At the ωB97X-D3(BJ) level, the gas-phase abstraction Cu(acac)2 + CH3 → Cu(CH3C(O)CHC(CH2)O)(acac) + CH4 (acac: acetylacetonate) shows a Hirshfeld charge of Cu in the first product of 0.65 e, a new C–H bond length in the second product of 1.10 angstrom, a Mayer bond order of the new C-H bond in the second product of 1.00 and a Hirshfeld charge of the carbon atom in the second product of -0.17 e.
According to DFT-r2SCAN, a Ga atom (bonded to 4 O; 3.80 Å from the defect) at an O vacancy holding two H (charge +2; as one H on metal and a hydroxyl; the missing O was bonded to 2 In and 2 Ga; nearest metals Ga at 1.8 Å, In at 2.0 Å, Ga at 2.4 Å, In at 2.6 Å and In at 3.7 Å) in amorphous InGaZnO4 (cooled at 270 K/ps) (remark: not checked against measurements; a learned potential made the glass; without the cell's charged background, about 0.2 eV higher per unit of positive charge; with the core hole its sign may differ) has an initial-state Ga 1s core-level binding energy shift relative to the Ga average in the defect-free film of 0.07 eV and an initial-state Ga 1s core-level binding energy shift relative to the same atom in the defect-free structure of 0.12 eV.
At the r²SCAN+rVV10 level, Al:HfO2 (polar Pca2_1, 12.5% cation substitution, dopants clustered on adjacent sites, compensating vacancies on 3.12% of O sites) (stress-free, Hf28Al4O62 cell) shows a mass per unit volume of 9.690 g/cm3 and an effective IR-active phonon frequency of 314 1/cm.
According to transition-state theory on optB88-vdW//r²SCAN+rVV10, the reaction [C4H7O]* + Ru(tmm)(CO)3 → [C4H7O]Ru(tmm)(CO)2* + CO (Ru(tmm)(CO)3 = tricarbonyl(trimethylenemethane)ruthenium) at a full inhibitor layer of butanal (bound by butanal → C4H7O* + ½ H2; 3.8 per nm²) on clean Ru(0001) (1.57 nm² cell, gas at 10 Pa) (remark: not checked against measurements; from a constrained structure, not a true saddle; with estimated vibrations) has a log₁₀ of the net reaction rate per surface site (s⁻¹) at 150 °C, side reactions ignored of -23.6, a log₁₀ of the net reaction rate per surface site (s⁻¹) at 250 °C, side reactions ignored of -19.3 and a log₁₀ of the net reaction rate per surface site (s⁻¹) at 350 °C, side reactions ignored of -16.4.
At the a collision-limit estimate on CCSD(T)//PBE0-D3(BJ) with Lindemann falloff level, the gas-phase reaction MoOCl → MoCl + O (remark: not checked against measurements) shows a decadic logarithm of the maximum rate coefficient in s⁻¹ at 300 °C in 100 Pa of N2 of -45.4.
At the r²SCAN+rVV10//rev-vdW-DF2 level, dissociation of adsorbed SiHOC(CH3)(CHC(CH3)(O)) into adsorbed SiOC(CH3)(CHC(CH3)(O)) and an adsorbed H atom on the (110) surface of Mo (remark: the same calculation in rev-vdW-DF2 missed its lab check) shows an E_a from the adsorbed reactant of 0.40 eV.
At the LC-ωPBE-D3(BJ)/SMD//B3LYP-D4 with no outer waters level, the aqueous equilibrium [AuCl2]⁻ + Cl⁻ ⇌ [AuCl3]²⁻ (remark: the same calculation in ωB97M-V/SMD missed its lab check; the method's mean absolute error on like measurements is 8.8 log units) shows a log stability constant (log₁₀ K) at 25 °C of -10.7.
According to rev-vdW-DF2, Al(CH3CH(CH2)CH3)2(CH3) adsorbed on Al-terminated Al3Ti(110) (remark: this method missed its lab check on binding energies; some starts fell apart, so it may be short-lived) has a ΔG of adsorption at 200 °C and a pressure of 10 Pa, harmonic adsorbate model of 0.47 eV, a ΔG of adsorption at 300 °C and a pressure of 10 Pa, harmonic adsorbate model of 0.78 eV and a ΔG of adsorption at 400 °C and a pressure of 10 Pa, harmonic adsorbate model of 1.08 eV.
According to r²SCAN+rVV10, a free-standing (010) film of 4 cation layers cut from antipolar orthorhombic (Pbca) ZrO2 (indexed on a 10.1 × 5.3 × 5.1 Å cell, bare) (remark: not checked against measurements) has an ECN of cation layer 1 from each surface, averaged over the two sides of 5.2 and an ECN of cation layer 2 from each surface, averaged over the two sides of 6.7.
At the ωB97M-V//r²SCAN+rVV10 level, HfCp(NMe2)3 adsorbed on Si(100)-(2×1), with one OH and one H on each dimer, and every OH on the same side of the row (coverage 0.85 per nm², intact) (remark: not checked against measurements) shows an E_slab+ads − E_slab − E_ads,free of -1.06 eV.
At the DFT-HSE06 level, interstitial Au in α-Al2O3 (space group R-3c) (net spin 0 μB at charge +1 and 1 μB at charge 0, in a metastable form at charge +1) (remark: one charge is never the lowest (negative U); such values missed their lab check) shows a reorganization energy in charge state +1, from the optimized geometry of charge state 0 of 1.34 eV, a Huang–Rhys factor in charge state +1, starting from the geometry of charge state 0 of 40, an effective phonon energy ħΩ in charge state +1, along the +1/0 configuration coordinate of 26 meV, a reorganization energy in charge state 0, from the optimized geometry of charge state +1 of 1.42 eV, a Huang–Rhys factor in charge state 0, starting from the geometry of charge state +1 of 40 and an effective phonon energy ħΩ in charge state 0, along the +1/0 configuration coordinate of 28 meV.
According to DFT-r2SCAN, Co at the Σ9 symmetric tilt boundary with GB plane (114) and tilt axis [1-10] in bcc W (substituting on the most compressed W site, one solute atom per 0.85 nm²) (remark: this method missed its lab check) has a solute binding energy relative to a substitutional site in bulk W, negative if bound of -1.30 eV.
At the DFT-r2SCAN level, strontium on a lattice site (Sr_C) in cubic diamond (carbon) (charge -1, 1 unpaired electron) (remark: its structure depends on the supercell's size) shows a separation between the strontium atom and each of its 2 nearest carbon atoms of 1.98 angstrom, a Sr–C bond-stretching force constant (2 nearest C neighbours) of 24.2 eV/Å², a Sr–C distance (3rd to 4th nearest C atoms) of 2.08 angstrom and a Sr–C bond-stretching force constant k (3rd–4th closest C atoms) of 22.2 eV/Å².
At the DD-RSH-CAM level, Na on Al's site in MgAl2O4 spinel (space group Fd-3m) (remark: a charge may not be stable) shows a zero-phonon energy for electron capture at a centre of charge -1 of 5.99 eV, a Franck-Condon shift d_FC for capture of an electron by a center of charge -1 of 1.58 eV, an average phonon energy for electron capture in charge state -1 of 73 meV, a lower bound on the Huang–Rhys factor S for electron capture in charge state -1 of 21.5, a classical ΔE_b for nonradiative electron capture at charge -1 of 3.09 eV and an E_em (radiative e⁻ capture, initial charge -1) of 4.42 eV.
According to HISS, F on O's site in amorphous In-Ga-Zn oxide (In:Ga:Zn = 1:3:6) (at an O site originally bonded to Ga at 1.84 Å, Zn at 1.99 Å, Zn at 2.01 Å, Zn at 2.07 Å, Fermi level at the conduction band minimum, against ½F2 and ½O2) (remark: a learned potential made the glass; not checked against measurements; one site in one model) has a formation energy of the defect in the +1 charge state of -0.22 eV and a formation energy of the defect in the -1 charge state of 0.40 eV.
According to transition-state theory on r²SCAN+rVV10, the reaction Mo(NtBu)2(NMe2)2 → Mo(NtBu)2(NMe2)* + NMe2* (Mo(NtBu)2(NMe2)2 = bis(tert-butylimido)bis(dimethylamido)molybdenum) at a full inhibitor layer of butanethiol (bound by BuSH → C4H9S* + ½ H2; 5.6 per nm²) on TiN(100) (clean surface) (1.78 nm² cell, gas at 10 Pa) (remark: not checked against measurements; a surface atom is drawn up, over an unknown barrier; from a constrained structure, not a true saddle; its electronic state is in doubt; the final products' energy is unknown; the reference layer relaxed to a lower form; with estimated vibrations) has a log₁₀ of the net reaction rate per surface site (s⁻¹) at 150 °C, side reactions ignored of -70.3, a log₁₀ of the net reaction rate per surface site (s⁻¹) at 250 °C, side reactions ignored of -58.3 and a log₁₀ of the net reaction rate per surface site (s⁻¹) at 350 °C, side reactions ignored of -50.1.